GaInZr2N4 (#65) was studied in PET-OMat-S (machine-learned potential), where its isotropic shear modulus μ (Hill approximation) equals 68.95 GPa and its Hill-averaged Young's modulus equals 183.2 GPa.